{"formula": "Al3Ga2N4P", "sg": "R3m, no. 160", "case": "nitrogen-site carbon (site 3 of 4), substitution level 1/12", "xc": "r2SCAN+D4+SOC", "density of states within about 0.4 eV of the Fermi energy [states/eV per atom]": 0.041}
{"formula": "Fe4Co2SnSi", "sg": "P-4m2", "xc": "OFR2", "density of states within about 0.4 eV of the Fermi energy [states/eV per atom]": 0.656, "spin polarization ratio near the Fermi energy [%]": -10.92, "maximum spin magnetic moment on a single atom [μB]": 2.782}
{"formula": "Cu2O3Sr", "sg": "Cmmm, no. 65", "case": "copper-site ruthenium, substitution level 1/12", "xc": "HSE06", "density of states within about 0.4 eV of the Fermi energy [states/eV per atom]": 0.037, "spin polarization ratio near the Fermi energy [%]": -32.01, "total spin magnetic moment of the cell [μB]": 5, "maximum spin magnetic moment on a single atom [μB]": 1.898}
{"formula": "As2CaNi2Y", "sg": "P-3m1, no. 164", "case": "calcium-site lanthanum, substitution level 1/4", "xc": "r²SCAN", "density of states within about 0.4 eV of the Fermi energy [states/eV per atom]": 0.466}
{"formula": "4H-NbSe2", "sg": "P-6m2", "case": "Zn substituting for Nb (site 2 of 3), 1 in 12", "xc": "r2SCAN+D3(BJ)", "density of states within about 0.4 eV of the Fermi energy [states/eV per atom]": 0.718}
{"formula": "Al4Co10NiPt", "sg": "Imm2, no. 44", "xc": "WC", "density of states within about 0.4 eV of the Fermi energy [states/eV per atom]": 1.195, "spin polarization ratio near the Fermi energy [%]": -64.06, "maximum spin magnetic moment on a single atom [μB]": 1.321}
{"formula": "Ti2Ag", "sg": "I4/mmm", "case": "Cd substituting for Ti, 1 in 18", "xc": "r²SCAN", "density of states within about 0.4 eV of the Fermi energy [states/eV per atom]": 0.699}
{"formula": "GaPtZr4", "sg": "I422, no. 97", "xc": "HSE06", "density of states within about 0.4 eV of the Fermi energy [states/eV per atom]": 0.826}
{"formula": "CN2Nb2W", "sg": "P-6m2, no. 187", "case": "neutral niobium vacancy defect, calculated in a cell of 24 atoms", "xc": "LDA", "density of states within about 0.4 eV of the Fermi energy [states/eV per atom]": 0.250}
{"formula": "L12 Co3Ta", "sg": "Pm-3m, no. 221", "case": "tantalum-site platinum, substitution level 1/8", "xc": "r2SCAN+rVV10", "density of states within about 0.4 eV of the Fermi energy [states/eV per atom]": 0.705, "spin polarization ratio near the Fermi energy [%]": -76.55, "total spin magnetic moment of the cell [μB]": 18.92, "maximum spin magnetic moment on a single atom [μB]": 1.184}
{"formula": "InPd3", "sg": "Pm-3m, no. 221", "xc": "PBEsol", "density of states within about 0.4 eV of the Fermi energy [states/eV per atom]": 0.768}
{"formula": "Sc2Si3", "sg": "Fdd2", "xc": "HISS", "density of states within about 0.4 eV of the Fermi energy [states/eV per atom]": 0.271}
{"formula": "AlCo2Mn", "sg": "Fm-3m, no. 225", "case": "manganese-site magnesium, substitution level 1/8", "xc": "PBEsol", "density of states within about 0.4 eV of the Fermi energy [states/eV per atom]": 0.747, "spin polarization ratio near the Fermi energy [%]": 62.48, "total spin magnetic moment of the cell [μB]": 27.12, "maximum spin magnetic moment on a single atom [μB]": 2.674}
{"formula": "CoIr2", "sg": "C2/m, no. 12", "xc": "LDA", "density of states within about 0.4 eV of the Fermi energy [states/eV per atom]": 1.293, "spin polarization ratio near the Fermi energy [%]": -2.69, "maximum spin magnetic moment on a single atom [μB]": 1.202}
{"formula": "Ge3I5La6", "sg": "P-1, no. 2", "case": "iodine-site tellurium (site 2 of 3), substitution level 1/10", "xc": "HSE06", "density of states within about 0.4 eV of the Fermi energy [states/eV per atom]": 0.155}
{"formula": "Ca2Pd3Ag", "sg": "P63/mmc", "xc": "HSE06", "density of states within about 0.4 eV of the Fermi energy [states/eV per atom]": 0.295}
{"formula": "AsMnS4", "sg": "C2/m, no. 12", "xc": "r2SCAN+rVV10", "density of states within about 0.4 eV of the Fermi energy [states/eV per atom]": 0.193, "spin polarization ratio near the Fermi energy [%]": -0.45, "maximum spin magnetic moment on a single atom [μB]": 2.848}
{"formula": "AgMgY2", "sg": "Fm-3m, no. 225", "case": "silver-site gold, substitution level 1/8", "xc": "PBEsol", "density of states within about 0.4 eV of the Fermi energy [states/eV per atom]": 1.042}
{"formula": "Ag3Cu4", "sg": "I4mm, no. 107", "xc": "r²SCAN", "density of states within about 0.4 eV of the Fermi energy [states/eV per atom]": 0.278}
{"formula": "Pd5AuCu2", "sg": "I4/mmm", "case": "Cd substituting for Cu, 25% Cd", "xc": "r²SCAN", "density of states within about 0.4 eV of the Fermi energy [states/eV per atom]": 0.764}
{"formula": "CV3", "sg": "Pmmn, no. 59", "case": "neutral native carbon interstitial, calculated in a cell of 32 atoms", "xc": "PBEsol", "density of states within about 0.4 eV of the Fermi energy [states/eV per atom]": 0.622}
{"formula": "AlCu7Y2", "sg": "P-4m2, no. 115", "case": "copper-site silver (site 2 of 5), substitution level 1/28", "xc": "r²SCAN", "density of states within about 0.4 eV of the Fermi energy [states/eV per atom]": 0.496}
{"formula": "WHfTe4", "sg": "Cm", "xc": "LDA", "density of states within about 0.4 eV of the Fermi energy [states/eV per atom]": 0.653}
{"formula": "HfV4Zr", "sg": "F-43m, no. 216", "case": "neutral hafnium vacancy defect, calculated in a cell of 24 atoms", "xc": "r2SCAN+SOC", "density of states within about 0.4 eV of the Fermi energy [states/eV per atom]": 1.357}
{"formula": "γ-N3Nb4", "case": "niobium-site aluminum (5-fold site), substitution level 1/20", "xc": "r²SCAN", "density of states within about 0.4 eV of the Fermi energy [states/eV per atom]": 0.379}
{"formula": "Nb6Sn6Sr", "sg": "P6/mmm, no. 191", "case": "neutral antisite niobium on the tin sublattice (site 3 of 3), calculated in a cell of 26 atoms", "xc": "PBEsol", "density of states within about 0.4 eV of the Fermi energy [states/eV per atom]": 0.618}
{"formula": "Ag2Ba4Ga", "sg": "R-3m, no. 166", "case": "neutral gallium vacancy defect, calculated in a cell of 28 atoms", "xc": "HSE06", "density of states within about 0.4 eV of the Fermi energy [states/eV per atom]": 0.655}
{"formula": "IrLiSn4", "sg": "Fmmm, no. 69", "xc": "SOGGA", "density of states within about 0.4 eV of the Fermi energy [states/eV per atom]": 0.246}
{"formula": "Si3Sn2", "sg": "Cm, no. 8", "case": "tin-site indium (site 1 of 4), substitution level 1/12", "xc": "HSE06", "density of states within about 0.4 eV of the Fermi energy [states/eV per atom]": 0.069}
{"formula": "Au2Pt3", "sg": "P-3m1, no. 164", "case": "neutral gold vacancy defect, calculated in a cell of 35 atoms", "xc": "OFR2", "density of states within about 0.4 eV of the Fermi energy [states/eV per atom]": 0.988}
{"formula": "Ba2TiFeO6", "sg": "Fm-3m", "case": "Zr substituting for Ti, 1 in 4", "xc": "r2SCAN+rVV10", "density of states within about 0.4 eV of the Fermi energy [states/eV per atom]": 0.151, "spin polarization ratio near the Fermi energy [%]": 91.60, "total spin magnetic moment of the cell [μB]": 16, "maximum spin magnetic moment on a single atom [μB]": 3.711}
{"formula": "cubic perovskite BaNbO3", "sg": "Pm-3m", "case": "Cd substituting for Nb, 1 in 8", "xc": "HSE06", "density of states within about 0.4 eV of the Fermi energy [states/eV per atom]": 0.147}